We ran harmonic transition-state theory on RPBE//rev-vdW-DF2 on Rh(PF<sub>3</sub>)<sub>4</sub>(ads) → Rh(PF<sub>3</sub>)<sub>3</sub>(ads) + PF<sub>3</sub>(ads) on Rh(111) and found that its log10 k<sub>f</sub>(200 °C) in s⁻¹ is 12.0, its log10 k<sub>f</sub>(300 °C) in s⁻¹ is 12.1 and its log10 k<sub>f</sub>(400 °C) in s⁻¹ is 12.2.
We ran rev-vdW-DF2//r²SCAN+rVV10 on MoOF4 adsorbed on a full inhibitor layer of acetic acid (bound by AcOH + NH2* → C2H3O2* + NH3; 4.3 per nm²) on amorphous Si3N4 with 4.3 NH2 and 4.3 NH per nm² (1.16 nm² cell) (remark: not checked against measurements; one patch of a glass that a learned potential made; the slab has a lower form) and found that its energy of molecular adsorption, with negative values meaning bound is -1.07 eV.
We ran r²SCAN+rVV10 on SiH<sub>4</sub> adsorption complex on hydroxylated α-Al<sub>2</sub>O<sub>3</sub>(1-102) (4.1 terminal OH/nm², 4.1 bridging OH/nm²) (coverage 0.82 per nm², intact) (remark: not checked against measurements) and found that its adsorption energy E<sub>ads</sub> (negative = exothermic) is -0.54 eV.
When the reaction O-H* + CCTBA → O-Co2(CO)6(C6H10·H)* (CCTBA = dicobalt hexacarbonyl tert-butylacetylene) on a-SiO<sub>2</sub> with an OH site density of 4.1 sites/nm² (1.45 nm² cell, gas at 10 Pa) is calculated with transition-state theory on rev-vdW-DF2//r²SCAN+rVV10 (remark: this method missed its lab check on sticking probabilities; one patch of a glass that a learned potential made; the adsorbed and transition states count from slightly different forms of the surface; the reference surface relaxed to a lower form; the slab has a lower form; with estimated vibrations), the log10 k<sub>fwd</sub> (k<sub>fwd</sub> in s⁻¹, adsorbed reactant) at 250 °C is -0.4.
When the homogeneous gas reaction in which CuI and Al(CH<sub>3</sub>)<sub>3</sub> swap ligands to yield Cu(CH<sub>3</sub>) and Al(CH<sub>3</sub>)<sub>2</sub>I is calculated with collision-limit rate theory on CCSD(T)//ωB97X-D3(BJ) (remark: not checked against measurements; no saddle was found, and the real rate may be far lower; the pair may be trapped as a complex), the upper bound on log10(k<sub>∞</sub>/cm³ molecule⁻¹ s⁻¹) at 100 °C is -12.0, the upper bound on log10(k<sub>∞</sub>/cm³ molecule⁻¹ s⁻¹) at 200 °C is -11.4, the upper bound on log10(k<sub>∞</sub>/cm³ molecule⁻¹ s⁻¹) at 300 °C is -10.9 and the upper bound on log10(k<sub>∞</sub>/cm³ molecule⁻¹ s⁻¹) at 400 °C is -10.6.
When the reaction Si-CH3 + NH3 → Si-NH2 + CH4 of one molecule with one Si-CH3 bond in hydrogenated amorphous silicon carbide (SiC:H) with 42% H (modelled as Si40C44H60) (at one 1.88 Å bond picked as typical, with the attacked Si bonded to 4 C, and the leaving C to 3 H and 1 Si at angles of 106°, 108° and 120° to the bond) is calculated with r²SCAN on r²SCAN+rVV10 geometries (remark: the same calculation in r2SCAN+rVV10 missed its lab check on reaction energies; the glass is a bond-switching model), the overall reaction energy from the separated molecule and glass to the reacted glass and gaseous by-product (negative if exothermic) is -0.79 eV.
We ran LC-ωPBE-D3(BJ)/SMD//B3LYP-D4 on Si–O bond cleavage in Si(OH)<sub>3</sub>-OSiH<sub>3</sub> (SiO<sub>2</sub> cluster model) by HF with HCl in aqueous solution (3 further explicit waters, etchant at 1 mol/L, its parts already together, associative path) (remark: this method missed its lab check) and found that its ΔG<sub>RC</sub> relative to isolated reactants (T = 25 °C) is 14.1 kJ/mol, its ΔG at 25 °C from the separated reactants to the first transition state (Si–F bond formation with hydrogen transfer) is 61.8 kJ/mol, its Gibbs energy change from the separated reactants to the first intermediate (adduct) at 25 °C is 40.2 kJ/mol, its ΔG of TS2 vs. separated reactants (H transfer, 25 °C) is 46.1 kJ/mol, its Gibbs energy ΔG of the 2nd intermediate (addition complex) relative to the infinitely separated reactants at 25 °C is 37.3 kJ/mol and its ΔG of the product complex vs. separated reactants (25 °C) is 11.7 kJ/mol.
We ran optB88-vdW on rev-vdW-DF2 geometries on an ordered monolayer of the thiol C2H6S (R-SH → RS* + H*, R = ethyl, H* on a surface anion) on bare (-111) surface of the monoclinic polymorph of HfO<sub>2</sub> (4.58 molecules per nm², 2 per cell) (remark: not checked against measurements; protons moved, so the layer isn't quite the equation's product) and found that its grafting energy per molecule from the vapour onto the ungrafted surface (favourable when negative) is -1.39 eV.
We ran RPBE on rescaled r²SCAN geometries on a freestanding 1.03-nm-thick (110)-oriented thin film of cubic AlPt (P2<sub>1</sub>3, no. 198) (18 atomic layers, both faces Al-terminated and cut 0.65 Å above the next Al/Pt layer) (remark: not checked against measurements) and found that its excess energy with respect to bulk at 0 K is 0.280 eV/atom and its effective surface energy γ<sub>eff</sub> at 0 K (excess energy per nominal area) is 1.56 J/m2.
We ran LAK on F on N's site in a stack of monoclinic ZrO2(010) between TiN(001) electrodes with 5.5 more O per nm² (in the electrode's outer plane at interface 1, at a site bonded to 5 Ti, 9.2×10¹³ per cm²) (remark: one site in one model; only its sign was checked against measurements) and found that its change in electron barrier height, ΔΦ<sub>B</sub>,n (positive = higher EWF) is -0.04 eV.
When Al(Me-amd)(C<sub>2</sub>H<sub>5</sub>)(ads) → Al(C<sub>2</sub>H<sub>5</sub>)(ads) + Me-amd(ads) on Al<sub>3</sub>Sc(111) (Al/Sc-terminated) (Me-amd: N,N'-dimethylacetamidinate) is calculated with harmonic transition-state theory on r²SCAN+rVV10//rev-vdW-DF2 (remark: the same calculation in rev-vdW-DF2 missed its lab check on barriers; DFT didn't follow the whole path), the log10 k<sub>f</sub>(200 °C) in s⁻¹ is 8.0, the log10 k<sub>f</sub>(300 °C) in s⁻¹ is 8.7, the log10 k<sub>f</sub>(400 °C) in s⁻¹ is 9.2 and the log10(k<sub>rev</sub>/s⁻¹) at 300 °C, per site at unit coverages is 8.9.
When a surface O atom (bonded to Al, and to Hf of the adsorbate; level with the adsorbate-free surface's top heavy atom) beside the adsorbed product of the step O-H* + HfCl4 → O-HfCl3* + HCl on AlN(10-10), with one OH on each top Al and one H on each top N (coverage 1.08 per nm²) is calculated with r²SCAN ΔSCF on r²SCAN+rVV10 geometries (remark: its lab check passed, but had no case like this; the surface is metastable, as it has a lower form; the product may have lower forms), the BE(O 1s) relative to E<sub>vac</sub> of the surface prior to adsorption (single-line experimental calibration) is 535.48 eV.
When the reaction Et2S → C4H9S* + H* (by C-H scission; Et2S = diethyl sulfide) on bare tungsten(110) (1.13 nm² cell) is calculated with rev-vdW-DF2//r²SCAN+rVV10 (remark: r2SCAN+rVV10 missed its lab check on barriers), the energy barrier with respect to the adsorbed state is 0.64 eV and the ΔE‡ relative to the separated reactants is -1.52 eV.
We ran binary-encounter-Bethe (BEB) theory on Hartree-Fock orbitals with an ωB97M-V threshold on gaseous IrH2F (name: fluorodihydridoiridium) (remark: not checked against measurements; Hartree-Fock's electronic state may differ from DFT's) and found that its total electron-impact ionization cross section at 10 eV is 0.0360 Å², its total electron-impact ionization cross section at 12 eV is 0.249 Å², its total electron-impact ionization cross section at 15 eV is 0.965 Å², its total electron-impact ionization cross section at 20 eV is 2.61 Å², its total electron-impact ionization cross section at 30 eV is 5.00 Å² and its total electron-impact ionization cross section at 50 eV is 6.97 Å².
We ran RPBE-D3//r²SCAN+rVV10 on AlCl3 adsorbed on hydroxylated anatase TiO2(001), with 4.7 terminal OH per nm² (coverage 0.78 per nm², intact) (remark: not checked against measurements; the real surface's reconstruction is left out) and found that its adsorption energy referenced to half a gas-phase Al<sub>2</sub>Cl<sub>6</sub> molecule is -1.40 eV.
We ran harmonic transition-state theory on r²SCAN+rVV10//rev-vdW-DF2 on H* + TiCl<sub>4</sub>* → HCl* + TiCl<sub>3</sub>* on Al-terminated Al<sub>3</sub>Ti(110) (remark: the same calculation in rev-vdW-DF2 missed its lab check on barriers; may include the slab's own magnetism) and found that its log10 of the site-normalized forward rate constant in s⁻¹ at unit coverages, 200 °C is -5.5, its log10 of the site-normalized forward rate constant in s⁻¹ at unit coverages, 300 °C is -2.1, its log10 of the site-normalized forward rate constant in s⁻¹ at unit coverages, 400 °C is 0.4 and its log10(k<sub>rev</sub>/s⁻¹) at 300 °C, per site at unit coverages is 10.5.